{"formula": "solid Zn(phen)(acac)2", "case": "molecular crystal, space group Pbcn, 4 formula units per primitive cell", "xc": "r2SCAN-D4//rev-vdW-DF2", "remark": "the same calculation in rev-vdW-DF2 missed its lab check on differences between like compounds", "static sublimation energy (no vibrations) [kJ/mol]": 186.6, "sublimation enthalpy at 298 K (estimated as the static energy minus 2RT) [kJ/mol]": 181.7, "D4 dispersion part of the static sublimation energy [kJ/mol]": 101.3}
{"formula": "bulk crystalline ruthenium acetylacetonate [Ru(acac)3]", "case": "molecular crystal, P21/c, Z = 4 (primitive cell), ordered model of the disordered structure", "xc": "r2SCAN-D4//rev-vdW-DF2", "remark": "the same calculation in rev-vdW-DF2 missed its lab check on differences between like compounds", "static sublimation energy (no vibrations) [kJ/mol]": 138.1, "sublimation enthalpy at 298 K [kJ/mol]": 132.7, "D4 dispersion part of the static sublimation energy [kJ/mol]": 83.0}
{"formula": "solid Ti(C6H6NO)2(NMe2)2 (C6H6NO has SMILES Cc1cccc([O-])n1)", "case": "crystal of discrete molecules packed in P-1, 2 f.u. in the primitive cell", "xc": "r2SCAN+rVV10//rev-vdW-DF2", "remark": "the same calculation in rev-vdW-DF2 missed its lab check on differences between like compounds", "static sublimation energy (no vibrations) [kJ/mol]": 135.4, "sublimation enthalpy at 298 K (estimated as the static energy minus 2RT) [kJ/mol]": 130.4}
{"formula": "sublimation Cu4(C6H15SSi)4(s) → Cu4(C6H15SSi)4(g) (C6H15SSi has SMILES CC(C)(C)[Si](C)(C)[S-])", "case": "crystal of discrete molecules packed in P-1, 2 f.u. in the primitive cell", "xc": "rev-vdW-DF2", "remark": "this method missed its lab check on differences between like compounds; this functional's sublimation energies depend on the pseudopotentials", "static sublimation energy (no vibrations) [kJ/mol]": 201.3, "sublimation enthalpy at 298 K (estimated as the static energy minus 2RT) [kJ/mol]": 196.3, "energy to separate the crystal into unrelaxed molecules [kJ/mol]": 234.2, "energy change of a free molecule on relaxing from its shape in the crystal [kJ/mol]": -32.9}
{"formula": "sublimation Mg2(dmamp)2(acac)2(s) → Mg2(dmamp)2(acac)2(g)", "case": "molecular crystal, SG P-1, 1 f.u./primitive cell", "xc": "rev-vdW-DF2", "remark": "this method missed its lab check on differences between like compounds; this functional's sublimation energies depend on the pseudopotentials", "static sublimation energy (no vibrations) [kJ/mol]": 150.5, "sublimation enthalpy at 298 K [kJ/mol]": 145.5, "energy to separate the crystal into unrelaxed molecules [kJ/mol]": 161.5, "energy change of a free molecule on relaxing from its shape in the crystal [kJ/mol]": -11.0}
{"formula": "solid Pb(C6H12NS2)2 (C6H12NS2 has SMILES CCN(C(=S)[S-])C(C)C)", "case": "crystal of discrete molecules packed in C2/c, 2 f.u. in the primitive cell", "xc": "r2SCAN-D4//rev-vdW-DF2", "remark": "the same calculation in rev-vdW-DF2 missed its lab check on differences between like compounds", "static sublimation energy (no vibrations) [kJ/mol]": 155.0, "sublimation enthalpy at 298 K (estimated as the static energy minus 2RT) [kJ/mol]": 150.1, "D4 dispersion part of the static sublimation energy [kJ/mol]": 89.3}
{"formula": "sublimation Hf2(C6H18N4Si)2(NMe2)4(s) → Hf2(C6H18N4Si)2(NMe2)4(g) (C6H18N4Si has SMILES CN(C)[Si]([N-2])(N(C)C)N(C)C)", "case": "crystal of discrete molecules packed in P21/c, 2 f.u. in the primitive cell", "xc": "rev-vdW-DF2", "remark": "this method missed its lab check on differences between like compounds; this functional's sublimation energies depend on the pseudopotentials", "static sublimation energy (no vibrations) [kJ/mol]": 187.4, "sublimation enthalpy at 298 K [kJ/mol]": 183.9, "energy to separate the crystal into unrelaxed molecules [kJ/mol]": 196.0, "energy change of a free molecule on relaxing from its shape in the crystal [kJ/mol]": -8.6}
{"formula": "the sublimation Sn2F4(s) → Sn2F4(g)", "case": "molecules joined by long bonds, space group C2/c, 4 formula units per primitive cell", "xc": "r2SCAN-D4//rev-vdW-DF2", "remark": "the same calculation in rev-vdW-DF2 missed its lab check on differences between like compounds", "static sublimation energy (no vibrations) [kJ/mol]": 183.0, "sublimation enthalpy at 298 K [kJ/mol]": 179.6, "D4 dispersion part of the static sublimation energy [kJ/mol]": 32.7}